Calculated properties

Compound & Space group & Case & Method & Remark & Result \\
\hline
wurtzite ZnO & P63mc & Ga on Zn's site next to Sn on Zn's site, charge +1, atom: O with 1 Ga at 1.84 Å and 2 Zn at 2.00 Å, 1.8 Å from the defect & HSE06 ΔSCF on r2SCAN geometries & such values missed their lab check & core-level O 1s binding-energy shift (relative to the perfect crystal) 0.13 eV \\
amorphous Ga-Zn oxide (Ga:Zn = 1:5) & - & O atom (bonded to 4 Zn; 3.87 Å from the defect) at an O vacancy holding two H (charge +2; as one H on metal and a hydroxyl; the missing O was bonded to 2 Ga and 1 Zn; nearest metals Ga at 1.4 Å, Zn at 1.9 Å, Ga at 2.3 Å, Zn at 3.6 Å and Zn at 3.6 Å) & r²SCAN & not checked against measurements; a learned potential made the glass; includes a lasting rearrangement of the glass; without the cell's charged background, about 0.2 eV higher per unit of positive charge; with the core hole its sign may differ & initial-state O 1s binding-energy shift (relative to its element's mean in the defect-free film) -0.41 eV; initial-state O 1s binding-energy shift (relative to the same atom without the defect) -0.06 eV \\
Al3Sc & Pm-3m & He migration by the interstitial mechanism & r2SCAN+rVV10 + harmonic transition-state theory on rescaled r2SCAN geometries and vibrations & not checked against measurements; most of the impurity would be trapped at vacancies, so a measured diffusivity would be lower & log10 of the diffusivity in m²/s (100 °C) -19.2; log10 of the diffusivity in m²/s (400 °C) -13.0; log10 of the diffusivity in m²/s (800 °C) -10.1; activation energy of diffusion (Arrhenius slope at 400 °C) 1.03 eV; log10 of the diffusion prefactor D0 in m²/s (400 °C) -5.3 \\
the gas-phase dissociation nBuNH2 → nPr + CH2NH2 & - & parent molecule: butylamine & ωB97M-V//ωB97X-D3(BJ) & not checked against measurements & bond dissociation energy at 0 K 3.41 eV \\
C6H6/Rh(211) & - & - & RPBE//rev-vdW-DF2 & the same calculation in rev-vdW-DF2 missed its lab check on binding energies & harmonic free energy of adsorption at 10 Pa (200 °C) 0.30 eV; harmonic free energy of adsorption at 10 Pa (300 °C) 0.57 eV; harmonic free energy of adsorption at 10 Pa (400 °C) 0.83 eV \\
Al3V & I4/mmm & V vacancy, D022 structure & r2SCAN + dilute-defect thermodynamics & not checked against measurements & effective formation energy at low temperature (stoichiometric crystal) 1.37 eV \\
amorphous InGaZnO4 & - & O atom (bonded to 2 Ga and 1 Zn; 3.17 Å from the defect) at interstitial H (charge -1; as a hydroxyl; nearest metals Zn at 2.4 Å, Ga at 2.5 Å, Ga at 2.7 Å, Zn at 2.9 Å and Zn at 2.9 Å) & r²SCAN & not checked against measurements; a learned potential made the glass; it may ionize in a larger cell; metals trap two of the electrons, and in HSE06 such forms are almost never as stable as charge +1; without the cell's charged background, about 0.2 eV higher per unit of positive charge; with the core hole its sign may differ & initial-state O 1s binding-energy shift (relative to its element's mean in the defect-free film) -0.17 eV; initial-state O 1s binding-energy shift (relative to the same atom without the defect) -0.21 eV \\
amorphous oxide with a metal composition of In:Ga:Zn = 1:2:1 & - & Zn atom (bonded to 4 O; 3.26 Å from the defect) at an O vacancy holding one H (charge +1; as H on metal; the missing O was bonded to 2 In and 1 Ga; nearest metals In at 2.0 Å, In at 2.1 Å, Ga at 3.0 Å, In at 3.3 Å and Zn at 3.3 Å) & r²SCAN & not checked against measurements; a learned potential made the glass; without the cell's charged background, about 0.2 eV higher per unit of positive charge; with the core hole its sign may differ & initial-state Zn 1s binding-energy shift (relative to its element's mean in the defect-free film) -0.21 eV; initial-state Zn 1s binding-energy shift (relative to the same atom without the defect) 0.00 eV \\
amorphous gallium zinc oxide with an atomic Ga:Zn ratio of 1:2 & - & H atom (neighbours Zn at 1.66 Å (which has 3 O), Zn at 1.68 Å (4 O); nearest O at 2.66 and 2.73 Å) at an O vacancy holding two H (charge 0; as two H on metals; the missing O was bonded to 2 Ga and 1 Zn; nearest metals Ga at 1.8 Å, Zn at 2.0 Å, Zn at 2.5 Å, Zn at 2.6 Å and Zn at 3.5 Å) & HSE06 on r2SCAN geometries & such values missed their lab check, which had only other elements; a learned potential made the glass; includes a lasting rearrangement of the glass & quadrupole coupling C_Q of ²H 0.057 MHz; field-gradient asymmetry η 0.65 \\
gas-phase dissociative ionization e⁻ + SnMe3(tBu) → SnMe2(tBu) + CH3⁺ + 2 e⁻ & - & - & r2SCAN-D4//ωB97X-D3(BJ) & not checked against measurements & thermochemical threshold energy at 0 K 12.81 eV \\
AlN(0001) fully covered by NH2 and NH3 in a 3:1 ratio, one per top Al site & - & reaction N-H* + hexyne → N-(hexyne·H)* (hexyne = 3-hexyne), A = 1.00 nm² per cell & optB88-vdW//r2SCAN+rVV10 & r2SCAN+rVV10 missed its lab check on barriers; a higher saddle may lie on the way; a lower path may exist; the polar slab has an unscreened field & activation barrier (from the adsorbed state) 1.90 eV; transition-state energy (relative to the separated reactants) 1.24 eV \\
amorphous oxide with a metal composition of In:Ga:Zn = 1:1:2 & - & O atom (bonded to 1 Ga and 2 Zn; 3.37 Å from the defect) at an O vacancy (charge 0; the missing O was bonded to 2 Ga and 1 Zn; nearest metals Ga at 1.5 Å, Ga at 1.8 Å, Ga at 3.2 Å, Zn at 3.3 Å and Zn at 3.4 Å) & r²SCAN & such values missed their lab check; a learned potential made the glass; includes a lasting rearrangement of the glass & quadrupole coupling C_Q of ¹⁷O 3.99 MHz; field-gradient asymmetry η 0.89 \\
reaction WOCl4(AsH3)(g) + e⁻ → WOCl4⁺(g) + AsH3(g) + 2e⁻ & - & - & ωB97M-V//ωB97X-D3(BJ) & not checked against measurements & thermochemical threshold energy at 0 K 10.71 eV \\
aluminum–gadolinium co-doped tetragonal ZrO2 (P42/nmc), on 3.12% and 3.12% of cation sites respectively, with 1.56% of O sites vacant as compensation & - & zero stress, one Zr30AlGdO63 special quasirandom structure (SQS) & r2SCAN+rVV10 & not checked against measurements & shortest edge of the pseudocubic cell 5.086 Å; middle edge of the pseudocubic cell 5.087 Å; longest edge of the pseudocubic cell 5.194 Å \\
surface-bound CH2 on IrSi (011) in the b < a < c axis setting, Si-terminated & - & - & rev-vdW-DF2 & - & net Bader charge on the adsorbate -0.79 e; work function change on adsorption (one adsorbate per 1.57 nm²) -0.06 eV; highest harmonic wavenumber of the adsorbate 3079 cm-1 \\
Pca2₁ Hf0.5Zr0.5O2 with 6.25% La on cation sites, compensated by vacancies on 1.56% of O sites & - & (001) layer strained biaxially by +1%, random alloy modelled by a single Hf15Zr15La2O63 SQS, no domain walls, long axis as 1 and polarization direction as 3, fluorite taken as the nonpolar reference & r²SCAN & not checked against measurements & elastic constant C44 82 GPa; elastic constant C55 64 GPa; elastic constant C66 97 GPa \\